Simulation summary

[r²SCAN] monoclinic Tl₂BiO₅ in C2/c, no. 15: Tl-site bond length averaged over the 6 nearest neighbours = 2.327 Å